Calculated properties

Formula & System & Theory & Remark & Result \\
\hline
pristine (110) surface of rutile TiO$_{2}$ & ordered monolayer of the carboxylic acid C7H6O2 (R-COOH → RCOO* + H*, R = phenyl, H* on a surface anion), 3.49 molecules per nm², 2 per cell & r²SCAN+rVV10 on rev-vdW-DF2 geometries & this kind of calculation missed its lab check; sensitive to the slab's thickness; such changes were mostly too negative & change in work function on coating (the step in the vacuum level, with no band bending) -1.70 eV \\
bare Ni(111) surface & ordered monolayer of the phosphonic acid C11H23O3P (R-PO(OH)2 → RPO3H* + ½ H2, R = undec-10-enyl), 3.85 molecules per nm², 1 per cell & rev-vdW-DF2 & this kind of calculation missed its lab check; such changes were mostly too negative & change in work function on coating -0.87 eV \\
bare Pt(111) surface & ordered monolayer of the carboxylic acid C5H10O2 (R-COOH → RCOO* + ½ H2, R = butyl), 3.75 molecules per nm², 1 per cell & rev-vdW-DF2 & this kind of calculation missed its lab check; such changes were mostly too negative & change in work function on coating -1.60 eV \\
bare Ta(110) & ordered monolayer of the amine C6H7N (R-NH2 → RNH2*, R = phenyl), 3.72 molecules per nm², 2 per cell & rev-vdW-DF2 & this kind of calculation missed its lab check; such changes were mostly too negative; a ring has leant over, and binds through its carbons & change in work function on coating -2.08 eV \\
bare tetragonal SrTiO3(001), SrO-ended & ordered monolayer of the alcohol C4H10O (R-OH → RO* + H*, R = butyl, H* on a surface anion), 3.3 molecules per nm², 1 per cell & rev-vdW-DF2 & this kind of calculation missed its lab check; such changes were mostly too negative & change in work function on coating (the step in the vacuum level, with no band bending) 1.15 eV \\
adsorbate-free GaN(10$\bar{1}$0) & ordered monolayer of the sulfonic acid C12H26O3S (R-SO3H → RSO3* + H*, R = dodecyl, H* on a surface anion), 3.04 molecules per nm², 1 per cell & r²SCAN+rVV10 on rev-vdW-DF2 geometries & this kind of calculation missed its lab check; such changes were mostly too negative & change in work function on coating (the step in the vacuum level, with no band bending) -0.33 eV \\
bare Cu(110) & ordered monolayer of the carboxylic acid C9H18O2 (R-COOH → RCOO* + ½ H2, R = octyl), 5.58 molecules per nm², 1 per cell & rev-vdW-DF2 & this kind of calculation missed its lab check; such changes were mostly too negative; a thicker slab binds a little more weakly & change in work function on coating -0.12 eV \\
bare Au(111) surface & ordered monolayer of the carboxylic acid C13H23F3O2 (R-COOH → RCOO* + ½ H2, R = 12,12,12-trifluorododecyl), 3.92 molecules per nm², 2 per cell & r²SCAN+rVV10 on rev-vdW-DF2 geometries & this kind of calculation missed its lab check; such changes were mostly too negative; without the herringbone reconstruction & change in work function on coating 0.63 eV \\